* CsZr8W60Bi8 (#65): r²SCAN+rVV10 E_f -0.04 eV atom⁻¹
* KS9 (#4): r²SCAN+rVV10 E_f -0.22 eV atom⁻¹
* BaCaF4 (#141): r²SCAN+U E_f -4.17 eV atom⁻¹
* MnIn31As31S (R3m): r²SCAN+rVV10 E_f -0.37 eV atom⁻¹
* Mg9HgAl4Se16 (C2): r2SCAN E_f -1.24 eV atom⁻¹
* Cu3Al3Si5P8Se4 (#82): HSE06 E_f -0.47 eV atom⁻¹
* Sn7GeW8O33 (P1): r²SCAN+U E_f -1.94 eV atom⁻¹
* KSb4I12Br7Cl24 (P1): rev-vdW-DF2 E_f -0.52 eV atom⁻¹
* NaInTe2 (I4/mcm): r2SCAN E_f -0.75 eV atom⁻¹
* Zn2Pd2W3MoS16 (#35): r²SCAN+rVV10 E_f -0.48 eV atom⁻¹
* SrB2O3F2 (#14): r2SCAN E_f -3.19 eV atom⁻¹
* La3BN3 (#123): PBEsol E_f -1.26 eV atom⁻¹